r2SCAN+rVV10 run on Cd3BeSe4 (space group P-43m) finished: mass per unit volume = 5.47 g/cm3, signed distance to the hull of all other phases (positive above) = 37 meV per atom, E_coh = 3.07 eV per atom
DFT-PBEsol run on ScGaO3 (space group C2/m) finished: mass per unit volume = 4.61 g/cm3, signed distance to the hull of all other phases (positive above) = 10 meV per atom
DFT (r2SCAN) run on Fe15Ti16Sb (space group Fm-3m) finished: mass per unit volume = 6.41 g/cm3, signed distance to the hull of all other phases (positive above) = 40 meV per atom, E_coh = 4.83 eV per atom, density of states at the Fermi level = 0.69 per eV per atom
DFT (r2SCAN) run on SnAuCa (space group Imm2) finished: mass per unit volume = 8.20 g/cm3, signed distance to the hull of all other phases (positive above) = 7 meV per atom, E_coh = 3.72 eV per atom, density of states at the Fermi level = 0.33 per eV per atom
DFT-PBEsol run on Al4Ca (space group I4/mmm) finished: mass per unit volume = 2.37 g/cm3, signed distance to the hull of all other phases (positive above) = 31 meV per atom, density of states at the Fermi level = 0.32 per eV per atom; vs experiment: Al4Ca (phase not stated): density 2.33 g/cm³ (X-ray density)
DFT (r2SCAN) run on CdHg4Se4S (space group Imm2) finished: mass per unit volume = 7.32 g/cm3, signed distance to the hull of all other phases (positive above) = 19 meV per atom, E_coh = 1.95 eV per atom, density of states at the Fermi level = 0.00 per eV per atom
r2SCAN+rVV10 run on In4CdP4Se (space group R3m) finished: mass per unit volume = 4.94 g/cm3, signed distance to the hull of all other phases (positive above) = 11 meV per atom, E_coh = 3.30 eV per atom
DFT (r2SCAN) run on ZnPd12Hf3 (space group P4/mmm) finished: mass per unit volume = 12.57 g/cm3, signed distance to the hull of all other phases (positive above) = -6 meV per atom, E_coh = 5.13 eV per atom, density of states at the Fermi level = 0.36 per eV per atom